First-principles data

1. ordered ZnSn₀.₅Si₀.₅P₂ (C2): vdW-DF-cx (remark: doubtful: it includes the strain energy of another functional's geometry) energy of mixing from ZnSnP2 and ZnSiP2 in the I-42d structure 6.938 meV/atom
2. Zn4Sn3SiP8 (C2): M06-SX (remark: doubtful: it includes the strain energy of another functional's geometry) energy of mixing from ZnSnP2 and ZnSiP2 in the I-42d structure 12.32 meV/atom